{"formula": "In2GaAlO6", "sg": "Cm", "xc": "PBE", "shortest distance from In to its first shell of neighbours [Å]": 2.015, "longest distance from In to its first shell of neighbours [Å]": 2.335}
{"formula": "Au3InSb", "sg": "P2/m", "xc": "PBEsol", "shortest distance from In to its first shell of neighbours [Å]": 2.725}
{"formula": "TiInN2", "sg": "#12", "xc": "PBE", "shortest distance from In to its first shell of neighbours [Å]": 2.218, "longest distance from In to its first shell of neighbours [Å]": 2.395}
{"formula": "Sr2InSbN4", "sg": "#12", "xc": "PBE", "shortest distance from In to its first shell of neighbours [Å]": 2.384, "longest distance from In to its first shell of neighbours [Å]": 2.398}
{"formula": "Ag2Cu3InSn2", "sg": "Pm", "xc": "r²SCAN", "shortest distance from In to its first shell of neighbours [Å]": 2.746, "longest distance from In to its first shell of neighbours [Å]": 2.916}
{"formula": "Ni7AuIn4", "sg": "#10", "xc": "r²SCAN", "shortest distance from In to its first shell of neighbours [Å]": 2.513, "longest distance from In to its first shell of neighbours [Å]": 3.338}
{"formula": "In2AlPAs2", "sg": "#8", "xc": "LDA", "shortest distance from In to its first shell of neighbours [Å]": 2.529, "longest distance from In to its first shell of neighbours [Å]": 2.613}
{"formula": "In4NPAs2", "sg": "Cm", "xc": "PBE", "shortest distance from In to its first shell of neighbours [Å]": 2.198, "longest distance from In to its first shell of neighbours [Å]": 2.747}
{"formula": "InAuO", "sg": "#67", "xc": "PBE", "remark": "doubtful", "shortest distance from In to its first shell of neighbours [Å]": 2.401, "longest distance from In to its first shell of neighbours [Å]": 2.401}
{"formula": "InGa3O6", "sg": "#8", "xc": "PBEsol", "shortest distance from In to its first shell of neighbours [Å]": 2.114, "longest distance from In to its first shell of neighbours [Å]": 2.213}
{"formula": "InAl7N8", "sg": "#8", "xc": "PBEsol", "shortest distance from In to its first shell of neighbours [Å]": 2.065, "longest distance from In to its first shell of neighbours [Å]": 2.139}
{"formula": "Y3Sc2InN6", "sg": "#8", "xc": "PBEsol", "shortest distance from In to its first shell of neighbours [Å]": 2.320, "longest distance from In to its first shell of neighbours [Å]": 2.487}
{"formula": "InGa4AlN6", "sg": "#8", "xc": "LDA", "shortest distance from In to its first shell of neighbours [Å]": 2.082, "longest distance from In to its first shell of neighbours [Å]": 2.105}
{"formula": "ScInN2", "sg": "#12", "xc": "PBEsol", "shortest distance from In to its first shell of neighbours [Å]": 2.279, "longest distance from In to its first shell of neighbours [Å]": 2.330}
{"formula": "Al3InN4", "sg": "#8", "xc": "r²SCAN", "shortest distance from In to its first shell of neighbours [Å]": 2.081, "longest distance from In to its first shell of neighbours [Å]": 2.122}
{"formula": "In3GaP4", "sg": "#8", "xc": "r²SCAN", "shortest distance from In to its first shell of neighbours [Å]": 2.511, "longest distance from In to its first shell of neighbours [Å]": 2.578}
{"formula": "InLiO", "sg": "#12", "xc": "r²SCAN", "shortest distance from In to its first shell of neighbours [Å]": 2.058, "longest distance from In to its first shell of neighbours [Å]": 2.804}
{"formula": "Sc8AlInN10", "sg": "#10", "xc": "LDA", "shortest distance from In to its first shell of neighbours [Å]": 2.233, "longest distance from In to its first shell of neighbours [Å]": 2.253}
{"formula": "InAlN2", "sg": "#8", "xc": "LDA", "shortest distance from In to its first shell of neighbours [Å]": 2.078, "longest distance from In to its first shell of neighbours [Å]": 2.153}
{"formula": "YScIn2N4", "sg": "#6", "xc": "r²SCAN", "shortest distance from In to its first shell of neighbours [Å]": 2.295, "longest distance from In to its first shell of neighbours [Å]": 2.396}
{"formula": "InAg7O4", "sg": "C2/m", "xc": "PBE", "shortest distance from In to its first shell of neighbours [Å]": 2.338, "longest distance from In to its first shell of neighbours [Å]": 2.338}
{"formula": "InS", "sg": "#12", "xc": "PBE+D3(BJ)", "shortest distance from In to its first shell of neighbours [Å]": 2.550, "longest distance from In to its first shell of neighbours [Å]": 2.773}
{"formula": "In3GaAl2N6", "sg": "#8", "xc": "PBEsol", "shortest distance from In to its first shell of neighbours [Å]": 2.083, "longest distance from In to its first shell of neighbours [Å]": 2.202}
{"formula": "YSc3InN5", "sg": "#8", "xc": "LDA", "shortest distance from In to its first shell of neighbours [Å]": 2.253, "longest distance from In to its first shell of neighbours [Å]": 2.418}
{"formula": "In2Ga3Al3N8", "sg": "#6", "xc": "PBEsol", "shortest distance from In to its first shell of neighbours [Å]": 2.087, "longest distance from In to its first shell of neighbours [Å]": 2.153}
{"formula": "In3GaAs2Sb2", "sg": "Cm", "xc": "r²SCAN", "shortest distance from In to its first shell of neighbours [Å]": 2.637, "longest distance from In to its first shell of neighbours [Å]": 2.842}
{"formula": "In2Al8P5Sb5", "sg": "#8", "xc": "r²SCAN", "shortest distance from In to its first shell of neighbours [Å]": 2.565, "longest distance from In to its first shell of neighbours [Å]": 2.793}
{"formula": "Sc2InN3", "sg": "C2/m", "xc": "PBEsol", "shortest distance from In to its first shell of neighbours [Å]": 2.290, "longest distance from In to its first shell of neighbours [Å]": 2.320}
{"formula": "In2GaSe3", "sg": "C2/m", "xc": "PBE+D3(BJ)", "shortest distance from In to its first shell of neighbours [Å]": 2.676, "longest distance from In to its first shell of neighbours [Å]": 2.740}
{"formula": "monoclinic InSe", "sg": "C2/m", "xc": "PBE+D3(BJ)", "shortest distance from In to its first shell of neighbours [Å]": 2.689, "longest distance from In to its first shell of neighbours [Å]": 2.805}
{"formula": "YSc4In3N8", "sg": "#6", "xc": "PBEsol", "shortest distance from In to its first shell of neighbours [Å]": 2.281, "longest distance from In to its first shell of neighbours [Å]": 2.404}
{"formula": "In3GaN4", "sg": "#6", "xc": "PBEsol", "shortest distance from In to its first shell of neighbours [Å]": 2.121, "longest distance from In to its first shell of neighbours [Å]": 2.200}